Simulation summary

We ran BLYP on a neutral In vacancy (VIn) (site 1 of 3) in AlIn3As2Sb2 (space group P1, triclinic) (32-atom cell, from the pure elements) (remark: doubtful: it includes the strain energy of another functional's geometry) and found that its formation energy E_f is 1.4 eV.
We ran r2SCAN meta-GGA on a Te dopant on a S site (TeS) (site 1 of 3) in AlLa3BeS7 (space group P63, hexagonal) (1 in 28) and found that its ΔE_sub is 1.7 eV.
We ran HISS on the (001) ZnAg2F5 surface (space group Cmcm, orthorhombic) (15.9 Å film) and found that its work function is 8.0 eV.
We ran r2SCAN meta-GGA on a neutral Sb vacancy (VSb) (site 4 of 4) in Al8PAs3Sb4 (space group Pm, monoclinic) (32-atom cell) (remark: doubtful) and found that its total magnetization of the cell is 0.333 μB and its maximum local spin moment is 0.044 μB.
When Al4RuCo7Ta4 (space group P-43m, cubic) is calculated with PET-OMat-S (machine-learned potential), the volume per atom is 13 Å3/atom.
We ran DFT (PBEsol) on a neutral Ta vacancy (6-fold site) in Ta3Ge2 (space group P4/mbm) (30-atom cell, Ge-rich) and found that its formation energy E_f is 0.2 eV.
We ran r2SCAN meta-GGA on the (100) surface of Ag4ZnIn2 (space group C2/m) (11.6 Å film) and found that its E_surf is 0.8 J/m^2.
When Hg3Pb3SeTe4S (space group Cm, monoclinic) is calculated with PET-OMAD-S (machine-learned potential), the ΔEf is -0.2 eV per atom.
We ran TM on Mn substituting for Ru in SrRuNiO6 (space group P312) (25% Mn) and found that its mean density of states in a window of roughly ±0.4 eV centred on EF is 0.373 states/eV per atom, its spin polarization ratio near the Fermi energy is 61.74 %, its total magnetization of the cell is 6.999 μB and its maximum local spin moment is 1.897 μB.
We ran HSE06 hybrid DFT on the (100) V2BiYO8 surface (space group I-4m2, tetragonal) (10.8 Å film) and found that its valence band maximum below the vacuum level is 8.1 eV.
We ran DFT-LDA on Al6PtNiCo4 (space group C2/m, monoclinic) and found that its mean density of states in a window of roughly ±0.4 eV centred on EF is 0.570 states/eV per atom, its spin polarization ratio near the Fermi energy is 5.51 % and its maximum local spin moment is 0.340 μB.
When a 2D form of PdLi2Br6 (space group P-31m, trigonal) (3 layers) is calculated with r²SCAN+D3(BJ), the calculated VBM–CBM gap is 1.4 eV.
When a Sb dopant on a Sn site (SbSn) in Sn2Pd4CaSr (space group P-6m2, hexagonal) (1 in 8) is calculated with r2SCAN meta-GGA, the ΔE_sub is -0.3 eV.
When the (001) GaRh5Y6 surface (space group Immm, orthorhombic) (14.5 Å film) is calculated with r²SCAN+rVV10 (remark: doubtful), the mean density of states in a window of roughly ±0.2 eV centred on EF is 0.647 states/eV per atom.
When the (001) Fe4B3 surface (space group C2/c, monoclinic) (7.4 Å film) is calculated with r2SCAN meta-GGA (remark: doubtful), the work function is 4.5 eV.
We ran PET-OMat-S (machine-learned potential) on the (110) In5NiPd4 surface (space group P4/mmm, tetragonal) (9.1 Å film) and found that its E_surf is 0.8 J/m^2.
When a 2D form of LiH2N (space group C2/c, monoclinic) (1 layer) is calculated with rVV10, the valence band maximum below the vacuum level is 4.5 eV.
When PdPtLa2Mg4 (space group Amm2, orthorhombic) is calculated with HSE06 hybrid DFT, the calculated VBM–CBM gap is 0.0 eV.
We ran DFT (PBEsol) on the (010) surface of GdScO3 (space group P21/m) (7.7 Å film) and found that its E_surf is 1.1 J/m^2.
When a sheet of NiPSe3 (space group R-3) (2 layers) is calculated with HSE06+D3 (remark: not the ground state), the mean nearest-neighbour distance is 2.265 Å, the geometric thickness (center to center of the outermost atoms) is 10.01 Å and the average interlayer distance d is 6.778 Å.
We ran r2SCAN meta-GGA on a La dopant on a Sr site (LaSr) (site 2 of 2) in Ti2ScSr3O9 (space group P-3m1, trigonal) (1 in 6) and found that its mean density of states in a window of roughly ±0.4 eV centred on EF is 0.347 states/eV per atom.
We ran mBEEF on PdLi2Sb (space group F-43m, cubic) and found that its mean density of states in a window of roughly ±0.4 eV centred on EF is 0.301 states/eV per atom.
We ran DFT (PBEsol) on the (010) surface of CuCdAlS3 (space group Cm) (3.8 Å film) and found that its calculated lowest direct bandgap is 1.758 eV.
We ran r2SCAN meta-GGA on Ni2AuSn (space group I4/mmm) and found that its volume per atom is 14 Å3/atom.